Computed values

We ran HSE on Te2I2Br2 in P1 and found that its computed Eg (direct) is 1.85 eV, its computed Eg (with SOC) is 1.55 eV and its computed minimum vertical band gap in the presence of SOC is 1.71 eV.
When zinc-blende GeSi in #216 is calculated with HSE, the computed Eg (direct) is 2.54 eV and the computed Eg (with SOC) is 1.04 eV. Measurements on Si0.5Ge0.5 (alloy, amorphous) find an optical gap of 1.45 eV (film, hydrogenated a-Si,Ge:H, about 50 at.% Ge, glow discharge, Tauc plot).